Calculated properties

* bare zinc-blende ZnS(110), recoil ejection of S from the surface, kick along the outward normal to the S atom, which has 4 S-Zn bonds to the surface and lies 2.05 Å below the highest atom, 1.22 nm² cell at 0 K, one trajectory after a recoil of 10.14 eV: r²SCAN molecular dynamics magnetisation integrated within the S's atomic spheres at t = 7.01 fs 0.00 μ_B, magnetisation integrated within the S's atomic spheres at t = 14.68 fs 0.00 μ_B, magnetisation integrated within the S's atomic spheres at t = 23.01 fs 0.00 μ_B, magnetisation integrated within the S's atomic spheres at t = 32.09 fs 0.00 μ_B, magnetisation integrated within the S's atomic spheres at t = 43.26 fs 0.63 μ_B, magnetisation integrated within the S's atomic spheres at t = 56.77 fs 0.72 μ_B